{"compound": "InP", "system": "(110) plane strained biaxially by -1.5%", "method": "Vashishta (force field)", "energy relative to the unstrained structure [meV/atom]": 4.383, "mean in-plane stress σ_∥ (positive = tensile) [GPa]": -1.852}
{"compound": "Ti4CuAg", "space_group": "P4/mmm", "system": "on the lattice of Ti4AuAg", "method": "DFT (r2SCAN)", "ρλ figure of merit for c-axis transport [10⁻¹⁶ Ω m²]": 25.00}
{"compound": "ScRh2NiB", "space_group": "P4/mmm", "system": "(110) plane strained biaxially by -1.5%", "method": "DFT (r2SCAN)", "volume per atom [Å3/atom]": 12.7}
{"compound": "MgHg2Se3", "space_group": "Cmc2_1", "method": "DFT (LDA)", "volume per atom [Å3/atom]": 27.4}
{"compound": "Mg3Pd4Al2", "space_group": "P-3m1", "method": "DFT (LDA)", "formation enthalpy [eV atom⁻¹]": -0.75}
{"compound": "K2NaLiS2", "space_group": "P-4m2", "method": "DFT (PBEsol)", "elastic stiffness coefficient c33 [GPa]": 43.89, "elastic stiffness coefficient c44 [GPa]": 13.87, "VRH Poisson's ratio": 0.273, "aggregate compressional wave velocity V_P [km s⁻¹]": 4.880, "polycrystalline transverse sound velocity [km s⁻¹]": 2.727, "Debye temperature derived from elastic moduli [K]": 316.2}
{"compound": "Sc4Sb3Se", "space_group": "Pm-3m", "method": "DFT (r2SCAN)", "volume per atom [Å3/atom]": 24.4}
{"compound": "Ba2BiTaO6", "space_group": "C2/m", "method": "hybrid DFT (HSE06)", "volume per atom [Å3/atom]": 15.7}
{"compound": "ZrTeS4", "space_group": "P2/m", "system": "+5.4% shear strain between [100] and [010]", "method": "HSE06+D3", "remark": "without LO-TO splitting", "ω_max(Γ) [cm-1]": 328}
{"compound": "BaIn2", "space_group": "Imma", "method": "hybrid DFT (HSE06)", "volume per atom [Å3/atom]": 32.6}
{"compound": "NaAsTe2", "space_group": "R3m", "method": "LDA (VWN)", "calculated energy gap [eV]": 0.53}
{"compound": "CaMgY4O8", "space_group": "Amm2", "method": "DFT (r2SCAN)", "mean clamped-ion dielectric constant": 3.847, "direction-averaged n(0)": 1.961}